{"formula": "α-cristobalite SiO₂(101) surface with 4.9 single silanol groups/nm²", "case": "reaction O-Si(SiCl3)Cl(OH)* + H2O → O-Si(SiCl3)(OH)2* + HCl (co-reactant's ligand exchange; following O-H* + Si2Cl6 → O-Si(SiCl3)Cl2* + HCl and then O-Si(SiCl3)Cl2* + H2O → O-Si(SiCl3)Cl(OH)* + HCl; the grafted Si is bonded to one O of the surface; SiCl3 = trichlorosilyl), 1.63 nm² cell", "xc": "HSE06-D3(BJ)//r2SCAN+rVV10", "remark": "r2SCAN+rVV10 missed its lab check on barriers; a higher saddle may lie on the way; a lower path may exist", "activation barrier (from the adsorbed state) [eV]": 1.30, "transition-state energy (relative to the separated reactants) [eV]": 0.55, "reverse barrier (from the adsorbed products) [eV]": 0.94}